Calculated properties

4H-SiC (P63mc), Cl on C's site next to Ga on Si's site, 4H polytype, charge 0, on the Si site with 4 C at 1.89 to 1.90 Å and the C site with 4 Si at 1.88 to 1.90 Å, atom: Ga with 3 C at 1.93 to 1.94 Å and 1 Cl at 2.35 Å, part of the defect | HSE06 ΔSCF on r²SCAN geometries (remark: such values missed their lab check, which had only other elements) | core-level Ga 2p binding-energy shift (relative to Ga on Si's site at charge -1): 1.41 eV
gaseous WCl4Br, name: bromotetrachlorotungsten | binary-encounter-Bethe (BEB) theory on G0W0 levels//ωB97X-D3(BJ) (remark: not checked against measurements) | total electron-impact ionization cross section at 70 eV: 22.8 Å² | total electron-impact ionization cross section at 100 eV: 21.7 Å² | total electron-impact ionization cross section at 200 eV: 16.6 Å² | total electron-impact ionization cross section at 500 eV: 9.49 Å² | total electron-impact ionization cross section at 1000 eV: 5.68 Å²
the reaction Sc(acac)3* → Sc(CH3C(O)CHC(CH2)O)(acac)2* + H* on Al/Sc-terminated Al3Sc(111) precovered with 4.9 CH3 per nm², 2.03 nm² cell, acac: acetylacetonate | harmonic transition-state theory on r²SCAN+rVV10//rev-vdW-DF2 (remark: the same calculation in rev-vdW-DF2 missed its lab check on clean surfaces' barriers; any barrier to entering the layer is left out; may be too fast, as any rise to the separated fragments isn't counted) | log10 of the reaction probability per collision from the gas (300 °C, if the layer doesn't block it): -4.8
single S atom adsorbed on monolayer hexagonal BN | rev-vdW-DF2 (remark: not checked against measurements) | adsorption energy from the free atom (negative if bound): -0.951 eV
MoO$_2$Br adsorbed on the Mo(110) surface precovered with 10.7 × 10^14 O atoms/cm², 1.12 nm² surface supercell | rev-vdW-DF2 (remark: the layer rearranges into a higher form than its reference, and a lower one may exist; the layer has a lower arrangement that the search missed) | shortest bond from adsorbate Br to surface Mo: 2.85 Å
solid C10H24Cl2GeN6 (SMILES CN(C)C(=[N][Ge]([Cl])([Cl])[N]=C(N(C)C)N(C)C)N(C)C), molecular solid, space group: P21/c, formula units per primitive cell: 4 | rev-vdW-DF2 (remark: this method missed its lab check on differences between like compounds; probably too high, as the crystal has no thermal expansion or disorder) | sublimation entropy at 298 K and 1 bar: 249 J/(mol K)
HfO$_2$ (amorphous, bare surface), C atom (in C2H5S; bonded to 3 H and C) of reacted EtSH (split into C2H5S (on Hf) and H (on O)), areal coverage of 0.84 per square nanometer | HSE06 ΔSCF on r²SCAN+rVV10 geometries (remark: not checked against measurements; one small patch, and a learned potential made the glass; other products may be lower) | core-level C 1s binding-energy shift (relative to C bonded to 3 H and C in gaseous EtSH): -1.17 eV
amorphous In-Zn oxide (In:Zn = 1:2), O atom (bonded to 1 In and 3 Zn; 2.81 Å from the defect) at an O vacancy holding two H (charge +2; as one H on metal and a hydroxyl; the missing O was bonded to 2 In and 1 Zn; nearest metals Zn at 1.9 Å, In at 2.0 Å, In at 2.0 Å, In at 3.2 Å and Zn at 3.9 Å) | LAK on r²SCAN geometries (remark: such values missed their lab check; a learned potential made the glass; the sign means little, as η is near 1) | quadrupole coupling C_Q of ¹⁷O: -2.32 MHz
one H atom on free-standing graphene with a four-atom hole (one C and its three neighbours) | r²SCAN+rVV10 (remark: not checked against measurements; roughly relaxed, and needn't be a minimum or a saddle) | energy relative to the free atom (held at the neck of the widest channel): 0.41 eV
α-diarsenic tritelluride, Nb$_\text{As}$, 4i site, CN = 6 (Te), d$_{avg}$ = 2.87 Å, optimal growth limit for incorporation, with μ_Nb − μ_Nb(elemental) = -1.89 eV and μ_As − μ_As(elemental) = -0.01 eV | r²SCAN+rVV10 with HSE06 band edges (remark: not checked against measurements) | formation energy with Fermi level at valence band top (charge +2): 0.33 eV | formation energy with Fermi level at valence band top (charge +1): 0.69 eV | formation energy with Fermi level in mid gap: 1.08 eV
Hg on Al sites at the Σ9 (221)[1$\bar{1}$0] STGB in fcc Al, boundary decorated with one Hg atom per 0.48 nm², elongated along its normal at 0 K with the cross-section held fixed, bicrystal cell of 80 sites, smallest width 5.6 Å, interboundary distance 14 Å | r²SCAN (remark: not checked against measurements) | last normal stress before it first gives way: 7.4 GPa
gas-phase ligand-exchange reaction ZrH$_3$Cl + SiH$_4$ → ZrH$_4$ + SiH$_3$Cl | PBE0-D3(BJ)//ωB97X-D3(BJ) (remark: not checked against measurements) | reaction enthalpy at 298 K: 138.2 kJ/mol
bare CoSi$_2$(111) slab whose topmost trilayer is Si–Co–Si, C atom (bonded to 3 H and N; one of 2 alike) of intact adsorbed SiH3(NMe2), areal coverage of 0.91 per square nanometer | PBEsol ΔSCF on r²SCAN+rVV10 geometries (remark: not checked against measurements; at best metastable, as a reacted form is lower) | core-level C 1s binding-energy shift (relative to C bonded to 3 H and N in gaseous SiH3(NMe2), after adding the adsorbate-free surface's work function): -0.59 eV
m-ZrO$_2$($\bar{1}$11) fluorinated to 18.0 F per nm², reaction Zr* + 4 F* + PMe3(g) → Zr vacancy + ZrF4(PMe3)(g) at a top Zr atom (originally bonded to 6 F; already out on the surface, 6.4 Å from its lattice site), rebuilt surface geometry, in-plane cell area 1.33 nm² | HSE06-D3(BJ)//r²SCAN+rVV10 (remark: not checked against measurements; the surface has many rebuilt forms, and lower ones may exist; the surface is metastable, as it has a lower form) | overall reaction energy per atom removed: 1.55 eV
Mn substituting for Mo at the coincidence interface of tetragonal MoSi2(110) with Ta-terminated WC-type TaN(0001), one solute atom per 0.71 nm², matched at 4:9 surface cells, rotated by 0.1°, TaN strained by 2.8% and 2.5% | RPBE (remark: not checked against measurements; an idealized interface, with no sites tried inside the TaN) | segregation energy from a substitutional site in bulk MoSi2 (negative if bound) (most stable site): -0.83 eV
aqueous conversion of [Mn(SO4)2(H2O)4]²⁻ (octahedral, sextet, ligand bound by 2 sulfuryl O) to [Mn(SO4)2(H2O)3]²⁻ (octahedral, sextet, ligand bound by 3 sulfuryl O), balanced by liquid water; ligand, in any protonation state: sulfate | r²SCAN-D4/SMD//B3LYP-D4 with no outer waters (remark: not checked against measurements) | standard Gibbs energy change at 25 °C: 7.9 kJ/mol